Computed values

## structure no. 804081 of silicon after addition of 2 carbon and 1 nickel and removal of 1 silicon atom(s)
PBEsol results
energy from the start: -0.72 eV

## HgNd$_{8}$S$_{9}$F$_{8}$ (I4/mmm)
r2SCAN results
remark: 4f levels left out
calculated band gap: 0.00 eV

## Pt$_{2}$La$_{2}$Ca(111) slab (Cmmm)
r2SCAN+rVV10 results
work function: 2.72 eV

## zinc-doped InP with a dopant concentration of 10^19.3 cm⁻³, annealed at 550 °C after growth at 720 °C, an anion share of 0.9 and a hydrogen partial pressure of 10^−1 bar
r2SCAN results
log10 of the holes per cm³: 19.30
acceptor level: 0.0331 eV
log10 of the compensating charge per cm³: 16.05
supersaturation: 0.296 eV